{"compound": "Sr₂CaAg₄Zn₃", "space_group": "No. 115", "method": "DFT (r2SCAN)", "states at the Fermi level [per eV per atom]": 0.52}
{"compound": "Ba4BiAsBr2", "space_group": "P2/m", "method": "r2SCAN+rVV10", "hole mass (along b) [m_e]": 0.40, "hole mass (along [101]) [m_e]": 2.4}
{"compound": "α-titanium nitride iodide", "method": "r2SCAN+rVV10", "field gradient Vzz (Ti) [×10²¹ V/m²]": 7.48, "field gradient's asymmetry (Ti)": 0.56, "quadrupole coupling size (Ti) [MHz]": 44.7, "highest NQR line (Ti) [MHz]": 9.25, "field gradient Vzz (N) [×10²¹ V/m²]": -0.73, "field gradient's asymmetry (N)": 0.63}
{"compound": "Tl₃CeY₂S₆", "space_group": "No. 12", "method": "r2SCAN+rVV10", "distance to the next valence band of its spin [eV]": 0.95, "distance to the valence top of the other spin [eV]": 0.92}